{"compound": "ordered AlSe₀.₅S₀.₅", "space_group": "P3̄m1, no. 164", "system": "two-dimensional structure, 1 layer", "method": "RPBE+D3", "remark": "doubtful", "ionization potential [eV]": 5.64}
{"compound": "(112̄0)-oriented Ca₂NI surface", "space_group": "R3̄m, no. 166", "system": "5.6 Å film", "method": "HSE06@PBE", "calculated band gap [eV]": 1.53}
{"compound": "(112̄0)-oriented WSiC₂ surface", "space_group": "P6₃mc, no. 186", "system": "7.8 Å film", "method": "GGA-PBE", "work function [eV]": 4.63}
{"compound": "β-InSe", "space_group": "P63/mmc", "system": "sheet, 1 layer", "method": "PET-MAD-S 1.6+D3(BJ) (machine-learned potential)", "cleavage energy [J/m²]": 0.30}
{"compound": "Bi3SbTe6", "space_group": "Cm", "system": "sheet, 2 layers", "method": "PBEsol+D3", "electron affinity [eV]": 4.34}
{"compound": "MoSeTe", "space_group": "P6₃mc, no. 186", "method": "rev-vdW-DF2", "lattice constant a [Å]": 3.419, "lattice constant c [Å]": 13.51}
{"compound": "(112̄0)-oriented PtNi₂CuAl₆ surface", "space_group": "P3m1, no. 156", "system": "8.2 Å film", "method": "r²SCAN+rVV10", "calculated band gap [eV]": 0.00}
{"compound": "(101̄0)-oriented In₂AlP₃ surface", "space_group": "P3̄m1, no. 164", "system": "9.9 Å film", "method": "r²SCAN", "work function [eV]": 4.54}